DFT results

At the r2SCAN meta-GGA level, NbSb2 (C2/m) shows a transmittance of daylight through a film 200 nm thick of 0.0 %.
At the r2SCAN meta-GGA level, Cu3AsS4 (P-43m) shows a transmittance of daylight through a film 200 nm thick of 0.0 %.